r2SCAN gives NbVCo [Amm2] a magnetization M of 0.0 Bohr magnetons per atom.
r2SCAN+U predicts that Ni2P2O7 [C2/m] has a magnetization M of 0.0 Bohr magnetons per atom.
HSE06 gives MnBO₃ [C2/c] a magnetization M of 0.0 Bohr magnetons per atom.
r2SCAN predicts that SrPd2As2 [I4/mmm] has a magnetization M of 0.0 Bohr magnetons per atom.